r²SCAN+rVV10 run on bare silicon (001) surface with a 2×1 reconstruction, band of the bend of SiH bonded to three Si (2 modes per cell) at the reacting site after the step AsH3(g) → AsH2* + H* (at the two atoms of one dimer (bare Si and bare Si)), 2.4 nm² per periodic cell (remark: the product may have lower forms) finished: min. harmonic freq. in the band = 615 1/cm, highest harmonic normal-mode frequency within the band = 623 1/cm
r²SCAN+rVV10 run on OH-terminated amorphous SiO2 (4.1 OH nm⁻²), band of the antisymmetric deformation of CH3 bonded to N (the higher in wavenumber of 2 such; 2 modes per cell) at the reacting site after the step O-H* + O-Hf(NEtMe)3* → (O)2Hf(NEtMe)2* + HNEtMe (earlier: Hf(NEtMe)4 binds at O-H and loses NEtMe as HNEtMe), 1.5 nm² per periodic cell (remark: such values missed their lab check in r2SCAN+rVV10; one small patch, and a learned potential made the glass; the product may have lower forms) finished: min. harmonic freq. in the band = 1499 1/cm, highest harmonic normal-mode frequency within the band = 1505 1/cm